Computed values

Zn₃In₃AsP₂Te₃ (space group #8)
functional: BLYP+D3
remark: doubtful: it includes the strain energy of another functional's geometry
energy relative to the composition-weighted average of ZnInAsTe and ZnInPTe in their R3m forms: -0.492 meV atom⁻¹